Simulation summary

Calculations on Cu4Ge in P4/nbm, tetragonal with PET-OMAD-S (machine-learned potential) (remark: doubtful: it relaxed to a cell whose proportions differ from the given one's by over 8%) yield an atomic volume of 13.2 Å^3/atom.

With r2SCAN+SOC, we obtain for the (11-20) surface of Ru5RhPt2 in P3m1, trigonal (5.4 Å film) a D(E) averaged from about 0.2 eV below to about 0.2 eV above EF of 1.376 states/eV per atom.

With r2SCAN+rVV10, we obtain for NiBi2F8 in C2/m, monoclinic (remark: not the ground state) a unit-cell edge length a of 13.55 Å, a cell parameter along the b axis of 3.586 Å, a unit-cell edge length c of 5.786 Å, a calculated density of 7.524 g cm⁻³, a mean NN distance of 2.158 Å and an angle between the a and c axes of the conventional cell of 99.37 degrees.

With r2SCAN+D3(BJ)-ATM, we obtain for a neutral Hg vacancy (site 2 of 2) in HgZn3S4 in R3m (48-atom cell, from the pure elements) (remark: doubtful: it includes the strain energy of another functional's geometry) a formation enthalpy of 2.10 eV.

Calculations on V2FeNiSn2 in I-42d, tetragonal with HISS yield a calculated VBM–CBM gap of 0.77 eV.

With MS-PBEl, we obtain for K2CoF2Br2 in C2/m, monoclinic a calculated maximum gap around the Fermi energy of 1.977 eV and a calculated HOMO-LUMO gap of 1.977 eV.

With HSE06, we obtain for Ta_Nb in Cs2RbNbOF5 in I4mm, tetragonal (1 in 4) (remark: doubtful: a missing or small moment may come from starting with too little spin, or none) an energy of substitution of -0.12 eV.

Calculations on Ag2CuSnSe4 in I-4, tetragonal with MACE-MPA-0 (machine-learned potential) yield a ΔEf of -0.24 eV per atom.

Calculations on the (010) surface of Cd4ZnS4Se in Imm2, orthorhombic (8.1 Å film) with HSE06 yield a mean NN distance of 2.450 Å, an extent of the slab's atomic coordinates along the surface normal of 6.770 Å and a smallest interatomic separation of 2.304 Å.

Calculations on NiCu3 in P4/mmm, tetragonal with PBEsol+DMFT yield a maximum long-time d-shell magnetic moment in the paramagnetic phase of 0.245 μB and a largest instantaneous d-shell magnetic moment of 0.992 μB.

Calculations on the (100) surface of ScZr7 in Immm, orthorhombic (7.8 Å film) with HSE06 yield a D(E) averaged from about 0.2 eV below to about 0.2 eV above EF of 0.806 states/eV per atom.

With PBEsol, we obtain for the (010) surface of ZrSnO4 in C2/c, monoclinic (10.6 Å film) a CBM depth below vacuum of 4.72 eV.

With PET-MAD-S 1.6 (machine-learned potential), we obtain for the (110) surface of Sc2ZnAl in P4/mmm, tetragonal (7.0 Å film) a specific surface energy of 1.49 J m-2.

With HSE06, we obtain for Ga substituting for Al (site 1 of 5) in InAl5P4Sb2 in P3m1 (1 in 15) a D(E) averaged from about 0.4 eV below to about 0.4 eV above EF of 0.052 states/eV per atom.

Calculations on the (110) surface of In2SbSe in P4/mmm, tetragonal (5.9 Å film) with LDA (remark: doubtful) yield a work function of 4.98 eV.

Calculations on a neutral O interstitial in In5AlN5As in P1 (24-atom cell, from the pure elements) with HSE06 (remark: doubtful: it includes the strain energy of another functional's geometry) yield a formation enthalpy of -0.48 eV.